DFT results

With LDA, we obtain for Cs2Hg2Br2I3Cl in Pm (+1.6% strain along the [001] axis, no transverse cell relaxation) (remark: doubtful: the cell may not be fully relaxed) an electron effective mass m* of 0.38 m₀. With r2SCAN+rVV10, we obtain for PbAg2C2O6 in P-3 an electron effective mass m* of 1.27 m₀. Calculations on La3LuSc2O9 (lanthanum lutetium scandium oxide) in P3m1 (biaxially strained by -3% in the (0001) plane) with r²SCAN yield an electron effective mass m* of 1.71 m₀. When Nb2O5 (phase not stated) is measured, the electron mass is 3 m_e (density-of-states). Calculations on niobium(V) oxide (Nb2O5) in Pbam with GGA-PBEsol (remark: doubtful) yield an electron effective mass m* of 0.72 m₀. With OFR2, we obtain for LiBi4Ta3O14 (lithium bismuth tantalum oxide) in C2/c an electron effective mass m* of 1.52 m₀. Calculations on bismuth(III) oxide (Bi2O3) in P-421c (biaxially strained by -1% in the (001) plane) with GGA-PBEsol yield an electron effective mass m* of 0.28 m₀. With r²SCAN, we obtain for Ba2AgSbO6 in I4/m (-1.2% uniaxial strain along [001]) an electron effective mass m* of 2.30 m₀. With LDA, we obtain for C2H8N2 in P21/c (under an applied pressure of 4 GPa) an electron effective mass m* of 0.61 m₀. As measured, unstrained GaSe (phase not stated) has an electron mass of 0.5 m_e (in the basal plane, indirect-gap conduction band minimum). Calculations on delta-gallium(II) selenide ([1-100]–[11-20] shear strain: +1.5%) with GLLB-SC yield an electron effective mass m* of 0.14 m₀. With rev-vdW-DF2, we obtain for Sr2GaSe4 in P21/c an electron effective mass m* of 0.66 m₀. With PBEsol+D3, we obtain for delafossite copper indium oxide in R-3m ([0001]–[11-20] shear strain: +3.38%) (remark: doubtful: the gap is so narrow that the bands may be inverted) an electron effective mass m* of 0.45 m₀. With rSCAN, we obtain for Sr2BiSbO6 in R-3 (at 12 GPa) (remark: doubtful) an electron effective mass m* of 0.82 m₀.